DFT results

GGA-PBEsol predicts that SbAlPAs [Pmm2, #25] has a near-Fermi-level density of states (DOS, window half-width ≈ 0.2 eV) of 0.246 states/eV per atom. PBEsol+SOC gives TaV5Rh2 [P-4m2] (-2% biaxial strain in the (001) plane) (remark: doubtful: the average over energy may be far from the value at the Fermi level itself, and can even change the other way) a near-Fermi-level density of states (DOS, window half-width ≈ 0.2 eV) of 0.846 states/eV per atom. GGA-PBEsol predicts that the Ag-Cu-Au compound AgCu₃Au₃ [I4mm, #107] has a near-Fermi-level density of states (DOS, window half-width ≈ 0.2 eV) of 0.283 states/eV per atom. r²SCAN-L predicts that the neptunium palladium silicide NpPd₂Si₂ [I4/mmm, #139] (+2.4% isotropic strain within the (110) plane) (remark: not the ground state) has a near-Fermi-level density of states (DOS, window half-width ≈ 0.2 eV) of 0.794 states/eV per atom, a spin polarization near the Fermi level of 28.41 % and a maximum local spin moment of 3.659 μ_B.